DFT results

Within PBEsol+DMFT, CoNiW8 (space group P4/n) ((2+2) SL) is found to have a largest persistent d-electron local moment in the paramagnet of 0.896 μB, a maximum instantaneous local moment of a d shell of 1.646 μB and a quasiparticle mass renormalisation of 1.547.
NiSi (space group Pmmn) was studied in PBEsol+DMFT, where its largest persistent d-electron local moment in the paramagnet equals 0.015 μB, its maximum instantaneous local moment of a d shell equals 0.969 μB and its quasiparticle mass renormalisation equals 1.112.
Mg2CrMoN4 (space group P-6m2) (1 + 1 superlattice) was studied in PBEsol+DMFT, where its largest persistent d-electron local moment in the paramagnet equals 0.152 μB, its maximum instantaneous local moment of a d shell equals 1.873 μB and its quasiparticle mass renormalisation equals 1.342.
Within PBEsol+DMFT, Al2GaInMn4 (space group P4/mmm) ((1+1) SL) is found to have a largest persistent d-electron local moment in the paramagnet of 2.565 μB and a maximum instantaneous local moment of a d shell of 2.967 μB.
NbPt2Si2Ti (space group Pmc2_1) ((1+1) SL) was studied in PBEsol+DMFT, where its largest persistent d-electron local moment in the paramagnet equals 0.189 μB, its maximum instantaneous local moment of a d shell equals 1.746 μB and its quasiparticle mass renormalisation equals 1.150.
AsCr2 (space group Fm-3m) was studied in PBEsol+DMFT (remark: not the ground state), where its largest persistent d-electron local moment in the paramagnet equals 2.773 μB and its maximum instantaneous local moment of a d shell equals 3.220 μB.
Within PBEsol+DMFT, nickel digermanide (space group Pnnm) is found to have a largest persistent d-electron local moment in the paramagnet of 0.038 μB, a maximum instantaneous local moment of a d shell of 0.995 μB and a quasiparticle mass renormalisation of 1.095.
Fe3NbPt3Ti (space group Pmm2) ((1+1) SL) was studied in PBEsol+DMFT, where its largest persistent d-electron local moment in the paramagnet equals 1.719 μB, its maximum instantaneous local moment of a d shell equals 2.309 μB and its quasiparticle mass renormalisation equals 2.603.
Within PBEsol+DMFT, Al4Co2Ni3Pt3 (space group Pm) ((1+1) SL) is found to have a largest persistent d-electron local moment in the paramagnet of 0.552 μB, a maximum instantaneous local moment of a d shell of 1.518 μB and a quasiparticle mass renormalisation of 1.615.
LaNi2In (space group Pmma) was studied in PBEsol+DMFT, where its largest persistent d-electron local moment in the paramagnet equals 0.079 μB, its maximum instantaneous local moment of a d shell equals 1.022 μB and its quasiparticle mass renormalisation equals 1.261.
Fe8HfTiZn2 (space group P-4m2) ((1+1) SL) was studied in PBEsol+DMFT, where its largest persistent d-electron local moment in the paramagnet equals 0.976 μB, its maximum instantaneous local moment of a d shell equals 1.979 μB and its quasiparticle mass renormalisation equals 2.368.
Within PBEsol+DMFT, CoPd3 (space group I4/mmm) is found to have a largest persistent d-electron local moment in the paramagnet of 1.928 μB and a maximum instantaneous local moment of a d shell of 2.014 μB.
Within PBEsol+DMFT, Si2TaTi (space group Pmc2_1) ((2+2) SL) is found to have a largest persistent d-electron local moment in the paramagnet of 0.097 μB, a maximum instantaneous local moment of a d shell of 1.629 μB and a quasiparticle mass renormalisation of 1.079.
Within PBEsol+DMFT, LaCoSiP (space group P4/nmm) is found to have a largest persistent d-electron local moment in the paramagnet of 0.251 μB, a maximum instantaneous local moment of a d shell of 1.382 μB and a quasiparticle mass renormalisation of 1.328.
Within PBEsol+DMFT, FeNiPd3Au (space group Pmmm) (1 + 1 superlattice) is found to have a largest persistent d-electron local moment in the paramagnet of 2.949 μB and a maximum instantaneous local moment of a d shell of 3.062 μB.
Within PBEsol+DMFT, CoHfNiSi3 (space group R3m) is found to have a largest persistent d-electron local moment in the paramagnet of 0.043 μB, a maximum instantaneous local moment of a d shell of 1.321 μB and a quasiparticle mass renormalisation of 1.068.
IrNiSc2 (space group Fm-3m) was studied in PBEsol+DMFT, where its largest persistent d-electron local moment in the paramagnet equals 0.090 μB, its maximum instantaneous local moment of a d shell equals 1.000 μB and its quasiparticle mass renormalisation equals 1.151.
Within PBEsol+DMFT, Mo3NbTa2 (space group R-3m) is found to have a largest persistent d-electron local moment in the paramagnet of 0.043 μB, a maximum instantaneous local moment of a d shell of 1.753 μB and a quasiparticle mass renormalisation of 1.065.
CCr2N (space group C2/m) ((2+2) SL) was studied in PBEsol+DMFT, where its largest persistent d-electron local moment in the paramagnet equals 0.361 μB, its maximum instantaneous local moment of a d shell equals 1.911 μB and its quasiparticle mass renormalisation equals 1.386.
Within PBEsol+DMFT, ordered MoAs0.5P0.5 (space group Pmm2) ((4+4) SL) is found to have a largest persistent d-electron local moment in the paramagnet of 0.101 μB, a maximum instantaneous local moment of a d shell of 1.744 μB and a quasiparticle mass renormalisation of 1.105.
Within PBEsol+DMFT, CoFe3NiPd (space group Pm) is found to have a largest persistent d-electron local moment in the paramagnet of 2.297 μB and a maximum instantaneous local moment of a d shell of 2.621 μB.
Within PBEsol+DMFT, NiPtTa (space group Amm2) ((1+1) SL) is found to have a largest persistent d-electron local moment in the paramagnet of 0.061 μB, a maximum instantaneous local moment of a d shell of 1.038 μB and a quasiparticle mass renormalisation of 1.123.
MnCo3Al4 (space group P4/mmm) was studied in PBEsol+DMFT, where its largest persistent d-electron local moment in the paramagnet equals 2.002 μB and its maximum instantaneous local moment of a d shell equals 2.599 μB.
ordered Zr0.5Ti0.5Te (space group P-6m2) ((1+1) SL) was studied in PBEsol+DMFT, where its largest persistent d-electron local moment in the paramagnet equals 0.095 μB, its maximum instantaneous local moment of a d shell equals 1.711 μB and its quasiparticle mass renormalisation equals 1.147.